Calculated properties

We ran r²SCAN+rVV10 on a single N adatom on clean GaN(10-10) and found that its distance to the nearest Ga atom (at the easiest hop's saddle) is 1.91 Å, its height above the clean surface's outermost atom (at the easiest hop's saddle) is 1.82 Å, its Bader charge (at the easiest hop's saddle) is -0.52 e and its magnitude of its Hirshfeld spin moment (at the easiest hop's saddle) is 1.66 μB.
When a single Co adatom on clean GaAs(110) is calculated with r²SCAN+rVV10, the distance to the nearest Ga atom (at the easiest hop's saddle) is 2.36 Å, the height above the clean surface's outermost atom (at the easiest hop's saddle) is -0.21 Å, the Bader charge (at the easiest hop's saddle) is 0.27 e and the magnitude of its Hirshfeld spin moment (at the easiest hop's saddle) is 1.58 μB.